| Formula | Space group | Case | Theory | Remark | Result |
|---|---|---|---|---|---|
| ZrSi2 | Cmcm | Sb migration by the vacancy mechanism, on Si's site, paired with a vacancy of Si, axes c < a < b | r2SCAN | - | net Bader charge of the Sb atom in the transition state -0.53 e; Sb magnetic moment at the saddle point 0 Bohr magnetons; saddle-point relaxation volume 7.4 Å³; shortest Sb-Si interatomic distance at the saddle point 2.74 Å; shortest Sb-Zr interatomic distance at the saddle point 2.85 Å |
| bare Pt(111) | - | C atom (in CO; bonded to O, and to 3 Pt of the surface) of the adsorbed product of the step Ni(CO)4 → Ni(CO)3* + CO*, coverage 0.94 per nm² | r2SCAN on r2SCAN+rVV10 geometries | the program warned about the relaxation's electronic state; the product may have lower forms | ground-state Bader charge of C 0.89 e; final-state Bader charge of C, including the core-hole charge 0.14 e; increase in the adsorbate's Bader electron population with the core hole (an overestimate of the charge transfer) 1.20 |
| InAl3As4 | P-43m | Si on As's site, an ordered alloy | DD-RSH-CAM | not converged with the cell's size; this method missed its lab check | (0/-) defect level above the top of the valence band 0.40 eV; (0/-) defect level below the bottom of the conduction band 1.86 eV |
| uncovered (111) face of iridium | - | band of the rock of CH3 bonded to C (mixed with the bend of CH bonded to two C and Ru; 2 modes per cell) at the reacting site after the step Ru(EtCp)2 → C14H17Ru* + H* (Ru(EtCp)2 dissociates at a C-H bond of an ethyl's CH3), in-plane cell area of 1.0 nm² | PBEsol | such values missed their lab check in r2SCAN+rVV10; the product may have lower forms | intensity-weighted ⟨ν̃_harm⟩ 1032 1/cm |
| rutile GeO2 | P42/mnm, #136 | gallium substituting for germanium adjacent to gallium substituting for germanium, charge 0, spin 1, about Cs symmetry, nucleus: O with 3 Ge at 1.89 to 1.90 Å, 4.9 Å from the atom with the most spin, mean of 2 alike | HSE06 | - | isotropic ¹⁷O hyperfine constant A_iso -2.22 MHz; ¹⁷O dipolar hyperfine coupling T (A∥ = a_iso + 2T) -2.90 MHz; electric quadrupole interaction constant eQV_zz/h of O-17 7.72 MHz; η_Q 0.17; net spin within the atom's Voronoi cell 0.029 electrons; s contribution to the site's PAW-sphere spin magnetisation 0.001 electrons |
| Co(CO)3(NO) adsorbed on Si-terminated CoSi2(111) precovered with 5.4 N per nm² | - | 1.12 nm² cell | rev-vdW-DF2 | the surface itself rearranges; the layer rearranges into a higher form than its reference, and a lower one may exist; the layer has a lower arrangement that the search missed; may include a further rebuilding of the surface; the layer is metastable | net Bader charge of the adsorbate -1.70 e; adsorption-induced work function shift Δφ 0.08 eV; largest harmonic frequency of the adsorbed species 2066 1/cm |
| reactant complex of the gas-phase ligand exchange Cu(P(CH3)3)Cp + AlCl3 → Cu(P(CH3)3)Cl + AlCpCl2 | - | singlet state | PBE0-D3(BJ)//ωB97X-D3(BJ) | not checked against measurements | H(298 K) − ΣH(free reactants, 298 K) -113.7 kJ mol⁻¹ |
| C | Fd-3m | Co on C's site, net spin 2 μB at charge -1 and 3 μB at charge -2 | HISS | such values missed their lab check | relaxation energy in charge state -1, from the equilibrium geometry of charge state -2 0.24 eV; HR factor, q = -1, starting at the q = -2 geometry 4.2; effective phonon energy at charge -1, -1/-2 configuration coordinate 57 meV; relaxation energy in charge state -2, from the equilibrium geometry of charge state -1 0.25 eV; HR factor, q = -2, starting at the q = -1 geometry 4.4; effective phonon energy at charge -2, -1/-2 configuration coordinate 58 meV |
| MeOH adsorbed on bare WC(0001), ending in W | - | coverage 1.14 per nm², intact | RPBE | - | length of the shortest adsorbate-to-surface O-W bond 2.37 Å |
| gas-phase protolysis Ir(Me-amd)(CO)2 + HCOOH → Ir(HCOO)(CO)2 + HMe-amd | - | HMe-amd: N,N'-dimethylacetamidine, Me-amd: N,N'-dimethylacetamidinate | PW6B95-D3(BJ)//ωB97X-D3(BJ) | the same calculation in ωB97M-V missed its lab check on transition metals' reaction enthalpies | enthalpy of reaction at 298 K 32.0 kJ mol⁻¹ |
| alpha-Al2O3 | - | iridium substituting for aluminum, charge -1, spin 1/2, about C1 symmetry, nucleus: O with 3 Al at 1.83 to 2.00 Å and 1 Ir at 2.08 Å, 2.08 Å from the atom with the most spin | DD-PBE0 on HSE06 geometries | - | isotropic ¹⁷O hyperfine constant A_iso -8.05 MHz; ¹⁷O dipolar hyperfine coupling T (A∥ = a_iso + 2T) -1.93 MHz; electric quadrupole interaction constant eQV_zz/h of O-17 2.90 MHz; net spin within the atom's Voronoi cell 0.007 electrons |
| earliest transition state on the aqueous HO2⁻ oxidation path of the Si-Ge bond of the SiGe cluster Si(GeH3)(OH)2-GeH3 | - | no further explicit waters, etchant at 1 mol/L, multistep oxidation; at this point: Si-O forms and H transfer | ωB97M-V/SMD//B3LYP-D4 | - | Si-Ge Wiberg bond order (bond to the leaving group) 0.88; intrinsic atomic orbital (IAO) charge on the Si center 1.19 e; IAO-derived partial atomic charge on the Ge being displaced 0.14 e; forming-bond Si–O Wiberg index 0.15 |
| an As dangling bond (backed by one As, one Ga and one In) with added Cl near the interface of Al2O3 on As-terminated In0.5Ga0.5As(001) | - | 1.3 Å into the In0.5Ga0.5As from interface 2, the lower As-terminated (001) face of In0.5Ga0.5As against Al2O3 | TASK | one site in one model; a lower structure may be missing; the passivant also bonds to other atoms; the passivant doesn't stay bonded at the defect; the defect moves or rebonds away from this site; a nearby site is lower; a lower state of another sort isn't counted; the same calculation in HSE06 missed its lab check | ε(0/-1) − E_VBM, In0.5Ga0.5As 0.15 eV |
| a 2-atom Mo cluster on monolayer MoTe2 | - | lowest form found, unreacted with the surface | PBEsol | the same calculation in r2SCAN+rVV10 missed its lab check; an atom lies within the surface; the cluster lies on the sheet's other side; rests on an intact structure that is metastable against reacting with the surface | energy gain per atom on clustering of isolated adatoms (positive if clustering is favourable) -1.04 eV; single-atom removal energy, referenced to an isolated adatom on the surface -2.07 eV |
| amorphous oxide of Ga and Zn in the atomic ratio 1:5 | - | O atom (bonded to 1 Ga and 3 Zn; to 1 Ga and 2 Zn without the defect; 3.72 Å from the defect) at interstitial H (charge -1; as a hydroxyl; nearest metals Zn at 2.4 Å, Zn at 2.5 Å, Zn at 2.6 Å, Zn at 2.6 Å and Zn at 2.8 Å) | r2SCAN | such values missed their lab check; a learned potential made the glass; it may ionize in a larger cell; metals trap two of the electrons, and in HSE06 such forms are almost never as stable as charge +1; includes a lasting rearrangement of the glass | ¹⁷O C_Q 2.92 MHz; asymmetry parameter η of the electric field gradient tensor 0.62 |
| the reaction Cu(hfac)(vtms)* → Cu(vtms)* + hfac* on Al-terminated θ-CuAl2(001) precovered with 5.5 C2H5 per nm² | - | 1.83 nm² cell, hfac: hexafluoroacetylacetonate, vtms: vinyltrimethylsilane, SiC5H12 | harmonic transition-state theory on r2SCAN+rVV10//rev-vdW-DF2 | the same calculation in rev-vdW-DF2 missed its lab check on clean surfaces' barriers; the surface itself rearranges; it may split as it lands; the layer rearranges into a higher form than its reference, and a lower one may exist; no saddle was found on the path; may be too fast, as any rise to the separated fragments isn't counted | log10 of the forward rate constant in s⁻¹ at 200 °C 4.8; log10 of the forward rate constant in s⁻¹ at 300 °C 5.9; log10 of the forward rate constant in s⁻¹ at 400 °C 6.8 |
| reaction Co(CH3N(CH2)CH2CH2N(CH3)CH3)* → Co* + CH3N(CH2)CH2CH2N(CH3)CH3* on Al/Co-terminated CoAl(110) precovered with 2.2 I per nm² | - | in-plane cell area 0.91 nm² | r2SCAN+rVV10//rev-vdW-DF2 | the same calculation in rev-vdW-DF2 missed its lab check on clean surfaces' barriers; the energy of spin polarization is rev-vdW-DF2's; the barrier may be too high, as the path starts above the reactants' lowest state; only an estimate, as no saddle converged; the slab's lower magnetic state isn't used | forward barrier E_a,fwd, referenced to the adsorbed reactant 1.81 eV; reverse activation energy relative to the separately adsorbed products 1.08 eV |
| Ni interstitial in a-HfAl2O5 | - | q = -1, midgap Fermi level, mean over the most stable site in each supercell | r2SCAN | not checked against measurements; a learned potential made the glass; the glass settled further in some cells | solution energy with bulk nickel as the reference state 3.32 eV; solution energy referenced to the isolated Ni atom -1.27 eV |
| Co | Fm-3m, #225 | A-type step on the (111) surface, no reconstruction, monolayer-high, from the (223) vicinal surface with 9.9 Å wide terraces | LDA on rescaled PBEsol geometries | such dipoles came out smaller than the few measured ones | step-edge dipole p_step per unit cell along the step (positive if the work function drops) 0.200 D |
| antiferrodistortive TiSrO3 | - | osmium substituting for titanium, charge +3, spin 1/2, about C1 symmetry, nucleus: O with 2 Ti at 1.89 to 2.02 Å and 4 Sr at 2.74 to 2.78 Å, 4.35 Å from the atom with the most spin | DD-PBE0 on HSE06 geometries | some of the distortion may be the host's own | isotropic ¹⁷O hyperfine constant A_iso -1.14 MHz; ¹⁷O dipolar hyperfine coupling T (A∥ = a_iso + 2T) -1.31 MHz; electric quadrupole interaction constant eQV_zz/h of O-17 -0.86 MHz; net spin within the atom's Voronoi cell 0.007 electrons |
| acidic Si–O hydrolysis (cluster: Si(GeH3)3-OH, model for: SiGe, etchant: aq. H3O⁺) | - | associative pathway, 3 additional explicit waters, etchant concentration 1 mol/L | ωB97M-V/C-PCM//B3LYP-D4 | this method missed its lab check; probably too high, as the hydronium must stay beside the bond | Gibbs energy change ΔG for forming the prereaction complex from the separated reactants at 25 °C 41.8 kJ mol⁻¹; relative Gibbs energy of the intermediate adduct (25 °C, separated reactants taken as zero) 73.0 kJ mol⁻¹; Gibbs energy ΔG of the post-reactive complex relative to the reactants at infinite separation (25 °C) 37.9 kJ mol⁻¹ |
| amorphous In-Ga-Zn oxide (In:Ga:Zn = 1:1:2) | - | O atom (bonded to 1 In, 1 Ga and 1 Zn; 3.42 Å from the defect) at an O vacancy holding two H (charge +2; as one H on metal and a hydroxyl; the missing O was bonded to 1 Ga and 2 Zn; nearest metals Ga at 1.9 Å, Zn at 2.0 Å, Zn at 2.5 Å, Ga at 3.3 Å and Zn at 3.4 Å) | LAK on r2SCAN geometries | such values missed their lab check; a learned potential made the glass | ¹⁷O C_Q 3.48 MHz |
| the gas-phase abstraction SiCl(CH3)3 + GeH3 → Si(CH3)3 + GeH3Cl | - | - | transition-state theory with Eckart tunneling on ωB97M-V//ωB97X-D3(BJ) | - | log10 P_rxn (per collision, T = 100 °C, high-pressure limit) -21.0; log10 P_rxn (per collision, T = 200 °C, high-pressure limit) -17.4; log10 P_rxn (per collision, T = 300 °C, high-pressure limit) -15.1; log10 P_rxn (per collision, T = 400 °C, high-pressure limit) -13.5 |
| gas-phase formation of Ti(CH3CH2O)F3 and HF from TiF4 and CH3CH2OH by protonolysis | - | - | r2SCAN-D4//ωB97X-D3(BJ) | the same calculation in ωB97M-V missed its lab check on activation energies; the saddle lies below the separated products | enthalpic barrier at 298 K from infinitely separated reactants along the singlet reaction path 3.3 kJ mol⁻¹ |